{"compound": "MnFe2Ge3", "space_group": "Cmmm", "system": "In incorporated on the Ge sublattice (InGe) (site 2 of 2), 1 in 18", "method": "BEEF-vdW", "density of states within about 0.4 eV of the Fermi level [states/eV per atom]": 0.652, "spin polarisation near the Fermi level [%]": -33.09, "net spin moment of the cell [μB]": 30.33, "largest spin moment on one atom [μB]": 2.211}
{"compound": "WPt6Ni", "space_group": "P4/mmm", "system": "neutral B interstitial, 32-atom cell", "method": "r2SCAN+rVV10", "density of states within about 0.4 eV of the Fermi level [states/eV per atom]": 0.754, "spin polarisation near the Fermi level [%]": -21.70, "net spin moment of the cell [μB]": 3.64, "largest spin moment on one atom [μB]": 0.989}
{"compound": "ordered TiTaGe0.5Si0.5", "space_group": "P4mm", "system": "neutral Kr in an interstitial position (Kr_i), 24-atom cell", "method": "r²SCAN", "density of states within about 0.4 eV of the Fermi level [states/eV per atom]": 0.534}
{"compound": "Ti4Fe3Ni", "space_group": "Pmmm", "system": "Ta incorporated on the Ti sublattice (TaTi) (next to 8 Fe), 1 in 16", "method": "vdW-DF3-opt2", "density of states within about 0.4 eV of the Fermi level [states/eV per atom]": 0.865}
{"compound": "Ag2HgSiSe3Te", "space_group": "Cm", "system": "S incorporated on the Se sublattice (SSe) (site 2 of 2), 1 in 12", "method": "GGA-PBEsol", "density of states within about 0.4 eV of the Fermi level [states/eV per atom]": 0.144}
{"compound": "La4RhGa3", "space_group": "Pmm2", "method": "r²SCAN", "density of states within about 0.4 eV of the Fermi level [states/eV per atom]": 0.882}
{"compound": "Y6C2PS3", "space_group": "C2/m", "system": "Si incorporated on the C sublattice (SiC), 1 in 6", "method": "GGA-PBEsol", "density of states within about 0.4 eV of the Fermi level [states/eV per atom]": 0.174}
{"compound": "YbHg", "space_group": "Pm-3m", "system": "Lu substituting for Yb, 1 in 16", "method": "BEEF-vdW", "remark": "doubtful", "density of states within about 0.4 eV of the Fermi level [states/eV per atom]": 0.513}
{"compound": "IrNi3Si2", "space_group": "Pmc2_1", "method": "TASK", "density of states within about 0.4 eV of the Fermi level [states/eV per atom]": 0.266}
{"compound": "La2AgCu3As4", "space_group": "P-4m2", "system": "neutral O in an interstitial position (O_i), 30-atom cell", "method": "HSE", "density of states within about 0.4 eV of the Fermi level [states/eV per atom]": 0.140}
{"compound": "MoPd9Ag2", "space_group": "P4/mmm", "system": "Mg incorporated on the Ag sublattice (MgAg), 1 in 4", "method": "OFR2", "density of states within about 0.4 eV of the Fermi level [states/eV per atom]": 0.943}
{"compound": "Au2Ni3Sn2", "space_group": "R-3m", "system": "neutral native Au interstitial (Au_i), 28-atom cell", "method": "r2SCAN+rVV10", "density of states within about 0.4 eV of the Fermi level [states/eV per atom]": 0.434}
{"compound": "LaGa6Al", "space_group": "P4/mmm", "system": "Hg incorporated on the Ga sublattice (HgGa) (next to 2 Al and 3 Ga), 1 in 24", "method": "SOGGA", "density of states within about 0.4 eV of the Fermi level [states/eV per atom]": 0.358}
{"compound": "Pt2Al", "space_group": "Pnma", "system": "Pd substituting for Pt (site 2 of 2), 12.5% Pd", "method": "r²SCAN", "density of states within about 0.4 eV of the Fermi level [states/eV per atom]": 0.339}
{"compound": "TaCo2Cu", "space_group": "P4/mmm", "system": "Zr incorporated on the Ta sublattice (ZrTa), 1 in 8", "method": "HSE", "remark": "doubtful: the average over energy may be far from the value at the Fermi level itself, and can even change the other way", "density of states within about 0.4 eV of the Fermi level [states/eV per atom]": 0.141}
{"compound": "Hf3Si", "space_group": "Pm-3n", "system": "Sc substituting for Hf, 1 in 24", "method": "BEEF-vdW", "density of states within about 0.4 eV of the Fermi level [states/eV per atom]": 1.081}
{"compound": "ordered NbMo0.5W0.5Se4", "space_group": "Pmm2", "method": "BEEF-vdW", "density of states within about 0.4 eV of the Fermi level [states/eV per atom]": 0.548, "energy of mixing from NbMoSe4 and NbWSe4 in the Pmma structure [meV/atom]": -0.094}
{"compound": "Mg2Fe3P", "space_group": "R-3m", "system": "neutral antisite Mg on the Fe sublattice (MgFe), 24-atom cell", "method": "r²SCAN", "remark": "not the ground state", "density of states within about 0.4 eV of the Fermi level [states/eV per atom]": 0.601, "spin polarisation near the Fermi level [%]": -34.05, "net spin moment of the cell [μB]": 22.53, "largest spin moment on one atom [μB]": 2.444}
{"compound": "Co6Pd3PtNi6", "space_group": "Fmm2", "method": "GGA-PBEsol", "density of states within about 0.4 eV of the Fermi level [states/eV per atom]": 1.262, "spin polarisation near the Fermi level [%]": -68.35, "largest spin moment on one atom [μB]": 1.814, "energy of mixing from Co3Pt2Ni3 and Co3Pd2Ni3 in the Pmmm structure [meV/atom]": -1.911}
{"compound": "A15 V3Pt", "space_group": "Pm-3n", "system": "Sn substituting for Pt, 1 in 8", "method": "HSE", "density of states within about 0.4 eV of the Fermi level [states/eV per atom]": 0.667}
{"compound": "Ag3Zn4Al2", "space_group": "C2/m", "system": "Pt incorporated on the Ag sublattice (PtAg) (next to 2 Ag, 4 Al and 6 Zn), 1 in 12", "method": "r2SCAN-L", "density of states within about 0.4 eV of the Fermi level [states/eV per atom]": 0.285}
{"compound": "Mn3AuN", "space_group": "Pm-3m", "system": "C incorporated on the N sublattice (CN), 1 in 8", "method": "HSE", "remark": "not the ground state", "density of states within about 0.4 eV of the Fermi level [states/eV per atom]": 0.234, "spin polarisation near the Fermi level [%]": -54.22, "net spin moment of the cell [μB]": 92.26, "largest spin moment on one atom [μB]": 3.742}
{"compound": "Ti8Al2C3N3", "space_group": "P3m1", "system": "O incorporated on the N sublattice (ON) (site 2 of 3), 11.1% O", "method": "r2SCAN+D3(BJ)-ATM", "density of states within about 0.4 eV of the Fermi level [states/eV per atom]": 0.397}
{"compound": "full-Heusler ZrRu2Sn", "system": "neutral antisite Ru on the Sn sublattice (RuSn), 32-atom cell", "method": "HSE", "remark": "doubtful: the average over energy may be far from the value at the Fermi level itself, and can even change the other way", "density of states within about 0.4 eV of the Fermi level [states/eV per atom]": 0.041}